monoclinic Br₄Cl₂HfTl₂ [C2/m, #12] by rSCAN → calculated Eg (direct) 3.533 eV
YZr3 [P-6m2] by r²SCAN+SOC → density of states within about 0.2 eV of the Fermi energy 1.043 states/eV per atom, mean Fermi speed 2.398 10⁵ m/s
tetragonal O₄PtSe [I4̄, #82], cell parameters taken from PtSO₄ by M06-SX → calculated bandgap 3.52 eV
monoclinic ClPo [C2/m, #12], +1.5% (001) biaxial strain by r²SCAN+D3(BJ) → d_max from Po to its first coordination shell 3.684 Å, εzz (z normal to the (001) plane) -0.859 %
tetragonal Al₂Te₅ [I4/m, #87] by DFT-PBEsol → enthalpy of formation -0.29 eV atom⁻¹
rhombohedral Cl₆CsNa₂Rh [R3̄, #148], 6 GPa by DFT-r2SCAN (remark: without LO-TO splitting) → highest-frequency Γ mode without LO–TO splitting 346 1/cm
tetragonal Ag₅InSr [I4̄m2, #119] by DFT-r2SCAN → enthalpy of formation -0.20 eV atom⁻¹
rhombohedral AsGeLi [R3̄m, #166] by r²SCAN+rVV10 → average volume per atom 18.7 Å³ per atom
monoclinic Ag₂Fe₂SeTe₃ [C2, #5] by MACE-MPA-0 (machine-learned potential) (remark: not the ground state; without LO-TO splitting) → highest-frequency Γ mode without LO–TO splitting 225 1/cm
trigonal Mo₂S₄Se₂Ti [P3̄m1, #164] by rVV10 → ρ 4.939 g/cm3, mean NN distance 2.475 Å, lattice parameter a 3.357 Å, c-axis length 18.12 Å, mean distance between the molybdenum site and the 6 closest atoms 2.525 Å
trigonal Al₃As₄In₃N₂ [P3m1, #156] by DFT-r2SCAN → ρ 4.971 g/cm3, mean NN distance 2.297 Å, lattice parameter a 3.864 Å, c-axis length 19.46 Å, mean distance between the nitrogen site and the 4 closest atoms 2.209 Å
cubic NiP₄Pt₃Ru₄ [P4̄3m, #215] by HSEsol → VRH shear modulus G 117.1 GPa, VRH Young's modulus 308.6 GPa, elastic stiffness constant C11 590.2 GPa, elastic stiffness constant C12 126.4 GPa, elastic stiffness constant C44 71.38 GPa, ν_VRH 0.317
orthorhombic AlMo [Pmma, #51] by DFT-r2SCAN (remark: without LO-TO splitting) → highest-frequency Γ mode without LO–TO splitting 368 1/cm
orthorhombic Cd₄S₂SeTe [Amm2, #38] by Stillinger-Weber (force field) → average volume per atom 27.7 Å³ per atom
tetragonal CoGaNi₂ [P4/mmm, #123] by DFT (LDA) → net magnetic moment μ 0.47 μB/atom
monoclinic BaFS [C2/m, #12] by AFQMC → atomization energy per atom 4.865 eV atom⁻¹